DFT results

[r2SCAN+rVV10] F-adsorbed AlN(10-10) (θ = 13.0 F/nm², initially adsorbate-free surface), periodic surface cell, 0.93 nm² in area (remark: a rebuilt layer, which a real surface needn't reach; not fully relaxed): E_VBM − E_vac for the upper half of the slab = -5.69 eV, vacuum-referenced CBM projected on the upper half of the slab = -4.35 eV
[DD-PBE0] oxygen interstitial (O_i) in amorphous In-Zn oxide with In:Zn = 1:3, at a site where it rests at charge 0 as a peroxide ion, with O bonded to Zn at 1.94 Å, Zn at 2.09 Å, In at 2.42 Å, and O bonded to Zn at 2.01 Å, In at 2.16 Å, Zn at 2.50 Å (remark: a learned potential made the glass; not checked against measurements, and a related check on crystals missed; one site in one model): (0/-2) CTL below the CBM = 0.67 eV, (0/-2) CTL above the VBM = 2.01 eV
[r2SCAN] Ru solute at the Σ3 (111)[1-10] STGB in fcc Rh, area per solute atom of 0.75 nm² (remark: only its sign was checked against measurements; the host has moments that may be an artifact): Rice-Wang strengthening energy per solute atom (positive = strengthening, negative = embrittling), solute left at its as-cleaved site = 0.32 eV, change in the Griffith work of interfacial separation due to the solute (solute left at the site where cleavage finds it) = 0.07 J m-2
[r2SCAN+rVV10] amorphous Si46N32C26H28 (SiCN:H, [H] = 21 at.%), one Ar atom, geometry: transition state, site: bottleneck of one cell, ring atoms: 9 Si, 4 C, 5 N, center to nearest atom of undisturbed glass: 1.34 Å, closest contact: Ar–H 2.05 Å (remark: the glass is a bond-switching model): harmonic wavenumber ν̃ of the highest-frequency guest mode in a rigid glass matrix = 270 cm^-1, 2nd highest harmonic vibrational wavenumber of the guest in the rigid glass = 210 cm^-1
[r2SCAN+rVV10] TiO2:Al (rutile, 2 Al_Ti + 1 V_O in 8 f.u.), most stable configuration found, (101)-oriented film at 50% of the strain needed to lattice-match SnO2, P1 symmetry, axes of the ideal rutile cell (remark: not checked against measurements; undoped rutile TiO2 comes out much too soft; includes local shifts around the defects): average Ti polar off-centering along a = 0.059 Å, average b-axis polar displacement of titanium atoms = 0.055 Å, average polar displacement of Ti along c = 0.045 Å
[r2SCAN+rVV10] vacancy-compensated Ca-doped Pca2₁ HfO2, Ca on 3.12% of cation sites and vacancies on 1.56% of O sites, film orientation (001), 0% biaxial strain, Hf31CaO63 simulation cell, one quasi-random structure (remark: not checked against measurements): theoretical VBM–CBM gap (counting any defect levels) = 4.04 eV
[PBEsol] Si(100)-(2×1), with one Cl on each dimer atom, band of the Si-Cl stretch of Cl bonded to Si (mixed with the motion of the slab's own bonds; the lower in wavenumber of 2 such; 7 modes per cell), 1.2 nm² cell: average interatomic distance in the bonds that stretch = 2.062 Å
[transition-state theory on rev-vdW-DF2//r2SCAN+rVV10] Cu (111), bare, reaction [C4H9S]* + Hf(OtBu)4 → OtBu* + [C4H9S]Hf(OtBu)3* (Hf(OtBu)4 = tetrakis(tert-butoxo)hafnium) at a full inhibitor layer of butanethiol (bound by BuSH → C4H9S* + ½ H2; 6.1 per nm²), less one molecule per cell,, supercell area 1.48 nm², p_gas = 10 Pa (remark: not checked against measurements; a higher saddle may lie on the way; a product has no bond to the surface, and might desorb; a surface atom is drawn up, over an unknown barrier; an inhibitor lifts off the surface, over an unknown barrier; an unconfirmed saddle; the product can fall back, so it assumes a further step that takes 1 s; the separated products may be too high; with estimated vibrations): log10 of the site-normalised net rate (s⁻¹) at 150 °C, parallel reactions not considered = -38.5, log10 of the site-normalised net rate (s⁻¹) at 250 °C, parallel reactions not considered = -34.7, log10 of the site-normalised net rate (s⁻¹) at 350 °C, parallel reactions not considered = -32.1
[r2SCAN-D4//ωB97X-D3(BJ)] the product complex of the gas-phase ligand exchange Nb(CH3)3Cl2 + AlCl3 → Nb(CH3)2Cl3 + Al(CH3)Cl2, singlet (remark: not checked against measurements): enthalpy relative to the separated reactants at 298 K = -62.4 kJ mol⁻¹
[r2SCAN with half a core hole] In-Zn-O in the amorphous phase (In:Zn at. ratio 1:1), O atom (neighbours Zn at 1.96 Å (which has 4 O), In at 2.08 Å (6 O), In at 2.17 Å (5 O), Zn at 2.31 Å (5 O); 2.68 Å from the defect) at an O vacancy (charge 0; the missing O was bonded to 2 In and 1 Zn; nearest metals In at 1.7 Å, Zn at 1.7 Å, In at 1.8 Å, Zn at 3.4 Å and Zn at 3.5 Å) (remark: such values missed their lab check; a learned potential made the glass): defect-induced shift of the same atom's O K-edge onset = -0.42 eV, ΔE_centroid (O K-edge XAS, relative to the same atom without the defect) = -0.14 eV
[one-shot HSE06 on r2SCAN+rVV10 orbitals and geometries] antipolar Pbca Hf0.5Zr0.5O2 (001) slab in vacuum (6 cation layers), +3% equibiaxial strain, adsorbate-free, plane-by-plane Hf/Zr alternation, hkl relative to a 10.0 × 5.2 × 5.1 Å cell (remark: this method missed its lab check; the k-mesh can miss a band edge): depth of the bulk valence band maximum below the average of the two surface vacuum levels = 8.93 eV
[HSE06] InGaZnO4 (#10), Co-for-Ga substitution (Co_Ga), Ga and Zn ordered in rows, charge +1, spin 3/2, about Cs symmetry, nucleus: In with 6 O at 2.15 to 2.31 Å, 3.68 Å from the atom with the most spin (remark: the ground state is unsure): quadrupolar coupling constant C_Q of ¹¹⁵In = 228 MHz, η_EFG = 0.53, atomic spin population (Voronoi partitioning) = 0.001 electrons, s-orbital spin population in the atom's PAW sphere = 0.001 electrons, atomic p spin population ρ_p (PAW sphere) = 0.001 electrons
[r2SCAN] amorphous Ga-Zn oxide (Ga:Zn = 5:1), O atom (bonded to 2 Ga and 1 Zn; 3.11 Å from the defect) at an O vacancy (charge +2; the missing O was bonded to 3 Ga and 1 Zn; nearest metals Ga at 2.1 Å, Ga at 2.3 Å, Ga at 2.8 Å, Zn at 2.9 Å and Ga at 3.1 Å) (remark: such values missed their lab check; a learned potential made the glass; includes a lasting rearrangement of the glass; the sign means little, as η is near 1): ¹⁷O quadrupolar coupling constant C_Q = -6.13 MHz, quadrupolar asymmetry = 0.97
[scalar-relativistic Hartree-Fock] helium–scandium neutral-atom pair in isolation, lowest-energy state found, separate α and β spatial orbitals (remark: unlike r2SCAN's): number of excess majority-spin electrons at a distance of 0.6 Å = 1, number of excess majority-spin electrons at a distance of 0.7 Å = 1
[ωB97M-V//ωB97X-D3(BJ)] gas-phase dissociative ionization e⁻ + GaMe2(O2CH) → GaMe2⁺ + O2CH + 2 e⁻ (remark: not checked against measurements): E_th (thermochemical, 0 K) = 11.00 eV
[PBEsol ΔSCF on r2SCAN geometries] zincite (ZnO), vacancy–Ag defect pair (V_O–Ag_Zn), charge +1, atom: Ag with 3 O at 2.28 Å, part of the defect (remark: such values missed their lab check, which had only other elements): Ag 3d BE shift referenced to the silver-on-zinc defect with charge -1 = 1.73 eV